According to HSE06 hybrid DFT, interstitial Ag in GaAlSb2 (space group P-4m2) (an ordered alloy) has a distance from the Ag atom to its nearest neighbour, Ga (charge +1) of 2.75 Å.

At the rev-vdW-DF2 with HSE06 band edges level, Mg on Al's site in InAl3P4 (space group P-43m) (an ordered alloy, with the pure elements as reservoirs) (remark: not checked against measurements) shows a formation energy with Fermi level in mid gap of 0.54 eV and a most stable charge with Fermi level in mid gap of -1 e.

According to HSE06-D3(BJ)//r²SCAN+rVV10, the reaction Bi (adatom) + Si (top layer) → Bi (top layer) + Si (adatom) (an adatom's exchange into the top layer) on clean Si(001)-(2×1) surface (2.36 nm² simulation cell) (remark: not checked against measurements; its electronic state is in doubt) has a reaction energy of -0.17 eV.

According to DFT (PBEsol), anatase TiO2:Be,W (1 Be and 1 W at Ti sites, 16-formula-unit cell) (space group P1, fully optimized lattice, most stable atomic arrangement found) (remark: not checked against measurements) has a lowest zone-center optical phonon (48-atom cell, no LO-TO splitting) of 68 cm-1 and a highest zone-center optical phonon (48-atom cell, no LO-TO splitting) of 964 cm-1.

According to HSE06 on r²SCAN geometries, Cu on Al's site at the Sb core of the 30° Shockley partial in AlSb (space group F-43m) (Burgers vector 1/6⟨112⟩, line along ⟨110⟩, glide plane (111), core structure: glide set, with its core atoms paired along the line, one defect per 17.5 Å of line) (remark: the same calculation in r2SCAN missed its lab check in Si; includes the potential of a charged line, which depends on the cell) has a binding energy to the dislocation (positive if they attract, Fermi level 0.14 eV above the valence band) of 0.90 eV and a binding energy to the dislocation (positive if they attract, Fermi level 1.01 eV above the valence band) of 0.62 eV.

According to harmonic transition-state theory on r²SCAN+rVV10//rev-vdW-DF2, the reaction Ru(tmm)(CO)3* → Ru(tmm)(CO)2* + CO* on Al-terminated RuAl(100) precovered with 6.2 CH3 per nm² (1.61 nm² cell, tmm: trimethylenemethane) (remark: the same calculation in rev-vdW-DF2 missed its lab check on clean surfaces' barriers; DFT didn't follow the whole path; may be too fast, as any rise to the separated fragments isn't counted) has a log10 of the forward rate constant in s⁻¹ (200 °C) of -3.8, a log10 of the forward rate constant in s⁻¹ (300 °C) of -1.3, a log10 of the forward rate constant in s⁻¹ (400 °C) of 0.4 and a log10 of the reaction probability per collision from the gas (300 °C, if the layer doesn't block it) of -12.4.

According to r²SCAN+rVV10, a short-circuited TiN(111)/Al0.67Sc0.33N(0001)/TiN(111) capacitor with a wurtzite film and Ti-terminated electrodes (8 cation planes thick, ordered alloy with zigzag chains of the rarer cation, rock-salt TiN strained to fit the film, single domain, with 1/3 O added for each outermost cation at its top interface, polarized away from the top interface, planes counted from the interface that the polarization points away from) (remark: not checked against measurements; the electrode is strained by up to 5.6%; an interface reacted) has an out-of-plane polar cation-anion offset in cation plane 1 of 1.01 Å, an out-of-plane polar cation-anion offset in cation plane 2 of 0.58 Å, an out-of-plane polar cation-anion offset in cation plane 3 of 0.55 Å, an out-of-plane polar cation-anion offset in cation plane 4 of 0.57 Å, an out-of-plane polar cation-anion offset in cation plane 5 of 0.57 Å and an out-of-plane polar cation-anion offset in cation plane 6 of 0.56 Å.

According to r2SCAN meta-GGA, orthorhombic zirconium dioxide (ZrO2) (space group Pca2_1, #29) (polar orthorhombic phase (b < c < a), resolved shear on (110) in [001], other stresses zero) (remark: past the peak, where the crystal may have given way) has a strain normal to the plane (at 8.3% shear strain) of 0.3 %.

At the HISS level, the (Cl_C–F_i) defect complex in 4H-silicon carbide (hexagonal C site, spin moment 0 μB in charge state 0 and 1 μB in charge state -1, metastable in charge state 0) (remark: a lower electronic state was found; such values missed their lab check) shows an emission width at 0 K (hole capture at charge -1) of 0.41 eV.

According to harmonic transition-state theory on r²SCAN+rVV10//rev-vdW-DF2, the reaction Hf(N(CH3)2)2Cp(NH)* → Hf(HN(CH3)2)(N(CH3)2)CpN* on Hf/N-terminated HfN(100) (remark: the same calculation in rev-vdW-DF2 missed its lab check on barriers; the barrier may be far too high, as the path may not begin at the reactant's lowest pose; further bonds break past the saddle) has a log10 of the forward rate constant in s⁻¹ (200 °C) of -11.8, a log10 of the forward rate constant in s⁻¹ (300 °C) of -7.3, a log10 of the forward rate constant in s⁻¹ (400 °C) of -4.1 and a log10 of the backward rate constant in s⁻¹ (300 °C) of -1.7.

According to transition-state theory with Eckart tunneling on ωB97M-V//ωB97X-D3(BJ), the gas-phase protolysis TaH3Cp2 + HBr → TaH2Cp2Br + H2 (remark: this method missed its lab check on rates) has a log10 of the reaction probability per collision (100 °C, high-pressure limit) of -10.3, a log10 of the reaction probability per collision (200 °C, high-pressure limit) of -8.8, a log10 of the reaction probability per collision (300 °C, high-pressure limit) of -7.7 and a log10 of the reaction probability per collision (400 °C, high-pressure limit) of -7.0.

According to r²SCAN+rVV10//rev-vdW-DF2, MoO2F2 on F-precovered Mo(110) (10.7 F/nm²) (periodic surface cell of 1.12 square nanometres) (remark: the same calculation in rev-vdW-DF2 missed its lab check on clean surfaces; the layer rearranges into a higher form than its reference, and a lower one may exist; the layer has a lower arrangement that the search missed) has an adsorption energy (negative if bound) of -3.63 eV.

According to r²SCAN+rVV10, the reaction N-H* + ZnEt2 → N-ZnEt* + C2H6 (first ligand exchange) on aminated monoclinic HfO2(001), with 3.8 bridging NH2 and 3.8 bridging OH per nm² (computational cell spanning 1.06 nm^2) (remark: this method missed its lab check on barriers) has an activation barrier (from the adsorbed state) of 1.46 eV, a transition-state energy (relative to the separated reactants) of 0.31 eV, a reverse barrier (from the adsorbed products) of 1.51 eV and an overall barrier (largest rise from any state to a later one, desorption included) of 1.46 eV.

At the r²SCAN+rVV10 level, a surface Al atom (bonded to 3 N, and to Cl of the adsorbate; level with the adsorbate-free surface's top heavy atom; one of 2 alike) beside reacted Si2Cl6 (split into Cl4Si2 (on Al and N) and 2 × Cl (on Al)) on clean AlN(10-10) (adsorption density 1.08 nm⁻²) (remark: other products may be lower) shows a shortest bond length Al-N of 1.84 Å, a longest bond length Al-N of 1.98 Å and a bond length Al-Cl (to the adsorbate) of 2.45 Å.

At the rev-vdW-DF2 level, the dissociation of adsorbed AlI3 into adsorbed AlI2 and I on CO-precovered Al/Co-terminated CoAl(110) (6.6 CO/nm²) (periodic surface cell of 0.91 square nanometres) (remark: this method missed its lab check on clean surfaces' barriers; the saddle has no imaginary mode on a rigid slab; the layer rearranges into a higher form than its reference, and a lower one may exist) shows an activation barrier from the adsorbed reactant of 0.51 eV and an energy of the transition state relative to the gas-phase reactant of -0.92 eV.

According to B3LYP-D4/C-PCM, the aqueous oxidation of the Ge-H bond of GeH2(SiH3)-H (a SiGe cluster model) by H2O2 with HCl (1 mol dm⁻³ preassociated etchant, 3 further water molecules treated explicitly, oxidation in one elementary step) (remark: this method missed its lab check; B3LYP-D4 and ωB97M-V disagree, so the saddle may be misplaced; ωB97M-V's barriers for Ge and SiGe are far above those from measured etch rates) has a Gibbs energy rise at 25 °C (between the two points that set ωB97M-V's barrier) of 97.7 kJ/mol.

At the r2SCAN meta-GGA level, Ge on Ga's site with added H near the interface of Al2O3 on GaN(0001) (interface 1 (Al2O3 on Ga-polar GaN(0001)), 3.5 Å into the GaN) (remark: one site in one model; not checked against measurements) shows a binding energy (positive if bound) relative to interstitial H 5.1 Å into the GaN (Fermi level at the CBM of GaN) of 0.76 eV.

At the rev-vdW-DF2//r²SCAN+rVV10 level, the etch step (*Ge)GeF3 + *Ge-F → *Ge + *Ge + GeF4(g) (GeF4 leaving, with a neighbour's F; once the site has reacted with 2 F2) on Ge(110) surface with each topmost Ge atom bonded to one F atom (lateral cell size: 1.36 nm²) (remark: not checked against measurements; may include the relief of strain in an etched pit; other bonds change too) shows a reaction energy (to the adsorbed products, before desorption) of 0.55 eV.

At the PBE0-D3(BJ) on r²SCAN+rVV10 geometries level, the reaction Nb-O + NH3 → Nb-NH2 + H-O of one molecule with one Nb-O bond in Nb2O5 glass (single typical site: bond length 2.05 Å, Nb under attack with 7 O neighbors, departing O with 2 Nb neighbors and a bond angle of 110°) (remark: barely checked against measurements; a learned potential made the glass; other bonds change too; probably about 0.2 eV too low, to judge by coupled cluster on molecules; the search is unsure in glasses with a metal; the attacked bond doesn't fully break) shows a transition-state energy (relative to the free gas and the empty glass) of 1.42 eV.

According to HSE06 hybrid DFT, the point defect Cl_i in cubic InAl3As4 (space group P-43m, #215) (alloy with ordered site occupancies) (remark: a lower state may be missing; this method missed its lab check) has a transition level above valence band (+1/-1) of 0.95 eV and a transition level below conduction band (+1/-1) of 1.20 eV.

At the r²SCAN-D4/SMD//B3LYP-D4 level, hydrated HF and H3O⁺ cleaving the Ge-Ge bond of GeH(GeH3)(OH)-GeH3, a cluster model of Ge (3 extra explicit H2O, [preassociated etchant] = 1 M, associative mechanism) (remark: this method missed its lab check; in ωB97M-V/SMD it lies below a neighboring minimum, so is no barrier from that side) shows a Gibbs energy of the third transition state relative to the separated reactants (H transfer, 25 °C) of 134.3 kJ/mol.

According to HSE06 hybrid DFT, C on O's site next to interstitial H in HfZrO4 (space group Pc) (on the O site with 2 Hf + 1 Zr neighbours at a mean 2.11 Å, net spin 1 μB at charge 0 and 0 μB at charge -1, in a metastable form at charge -1) (remark: one charge is never the lowest (negative U); the host also self-traps holes; such values missed their lab check) has an emission width at 0 K (hole capture at charge -1) of 0.49 eV.

At the r²SCAN with HSE06 band edges level, the point defect W_Si in orthorhombic silicon carbodiimide nitride (Si2CN4) (space group Aea2, #41) (remark: spin-orbit coupling matters here, and is left out; less sure for a partly filled d or f shell; the carriers may be the host's own; a charge may not be stable; the host's gap may be too narrow) shows a transition level above valence band (0/-1) of 4.33 eV, a transition level below conduction band (0/-1) of 1.45 eV, a transition level above valence band (-1/-2) of 4.34 eV and a transition level below conduction band (-1/-2) of 1.43 eV.

At the DFT (PBEsol) level, an ordered alloy with Pd substituting for 1 of 16 Ru atoms in ruthenium (Ru) (space group P6_3/mmc, #194) (cell formula Ru15Pd, SG P-6m2, charge 0, tensile axis [0001], other σij = 0) shows a true tensile stress (at 1% tensile strain) of 5.67 GPa, a true tensile stress (at 2.5% tensile strain) of 13.6 GPa, a true tensile stress (at 5% tensile strain) of 25.1 GPa, a true tensile stress (at 7.5% tensile strain) of 34.2 GPa, a true tensile stress (at 8.8% tensile strain) of 36.9 GPa and a true tensile stress (at 9.4% tensile strain) of 37.9 GPa.

According to HSE06-D3(BJ) on r²SCAN+rVV10 geometries, 2L MoSSe (SeMoS–SMoSe, AbA BcB stacking) (anion sites in capitals, lowest plane first, at a biaxial strain of -4%) (remark: not checked against measurements) has an electrostatic potential step (vacuum above minus below) of -49.7 mV.

According to r²SCAN on HSE06 geometries, the (Be_Ga–Zr_Ga) defect complex in monoclinic gallium(III) oxide (charge +1, spin 1/2, on the Ga site with 4 O at a mean 1.84 Å and the Ga site with 6 O at a mean 2.00 Å, about C1 symmetry, nucleus: Ga with 6 O at 1.92 to 2.11 Å, 2.11 Å from the atom with the most spin) (remark: the isotropic part lacks core polarization; in a test radical the isotropic part was over 25% off the all-electron value) has an isotropic ⁶⁹Ga hyperfine coupling a of -46.9 MHz and an axial ⁶⁹Ga hyperfine coupling b (A∥ = a + 2b) of -1.12 MHz.

At the r²SCAN on r²SCAN+rVV10 geometries level, a freestanding ZnO thin film with (0001) orientation and 7 cation layers derived from the wurtzite structure (P63mc) (2×2 cell, with 2 × (OH⁻ added on the positive face and H⁺ added on the negative face), doped with 2 N for O and 1 O vacancy per 36 Å² cell, dopants in the outermost cation layer at the polarization's negative face) (remark: not checked against measurements; sensitive to the arrangement of H) shows a change on doping in the vacuum-level step (polarization's positive face minus polarization's negative face) of -0.40 eV.

According to PBEsol on HSE06 geometries, the (Va_O–Va_O) defect complex in zircon-type ZrSiO4 (charge +1, spin 1/2, about C2v symmetry, nucleus: Si with 2 O at 1.65 Å, with the most spin) (remark: the isotropic part lacks core polarization) has an isotropic ²⁹Si hyperfine coupling a of 44.2 MHz and an axial ²⁹Si hyperfine coupling b (A∥ = a + 2b) of -29.4 MHz.

At the r2SCAN meta-GGA level, Ga at the coincidence interface between Cu(111) and bcc Ta(110) (substitutional solute, most open Cu site, 0.78 nm² of interface per solute atom, 14:10 commensurate surface cells, in-plane rotation 10.2°, tantalum strained 3.1% and -2.7%) (remark: not checked against measurements; an idealized interface, with no sites tried inside the Ta) shows a segregation energy from a substitutional site in bulk Cu (negative if bound) of -0.17 eV.

At the HSE06 on r²SCAN geometries level, an added Ni atom in a-Hf2Si2O5N2 (q = +1, EF = Eg/2 above the VBM, average of the lowest-energy sites of all cells) (remark: not checked against measurements; a learned potential made the glass) shows a solution energy (against a free Ni atom) of -2.93 eV.

According to r2SCAN meta-GGA, a Zn atom (with a share of the trapped electrons; neighbours O at 1.97, 2.04 and 2.10 Å; nearest metal Zn at 2.58 Å; 1.64 Å from the defect) at an O vacancy with one H 2.2 Å away (charge -1; as H on metal; the missing O was bonded to 4 Zn; the metals nearest to the vacant site are Zn at 1.6 Å, Zn at 1.6 Å, Zn at 1.9 Å, Zn at 2.3 Å and Zn at 3.4 Å) in amorphous indium zinc oxide with an atomic In:Zn ratio of 1:5 (remark: a learned potential made the glass; it may ionize in a larger cell; metals trap two of the electrons, and in HSE06 such forms are almost never as stable as charge +1) has a gain of s electrons in the atom's sphere (relative to the same atom without the defect) of 0.06.

According to r²SCAN+rVV10, the reaction Zr-O + NH3 → Zr-NH2 + H-O of one molecule with one Zr-O bond in amorphous Zr2Al2O7 (at one 2.02 Å bond picked as typical, with the attacked Zr bonded to 7 O, and the leaving O to 1 Al and 2 Zr at angles of 106° and 121° to the bond, with the molecule beside it, before it reacts) (remark: a learned potential made the glass; other bonds change too) has a distance from the attacked Zr to the leaving O of 2.06 Å, a distance from the attacked Zr to the molecule's N of 2.95 Å, a distance from the molecule's N to the transferred H of 1.03 Å and a distance from the leaving O to the transferred H of 1.80 Å.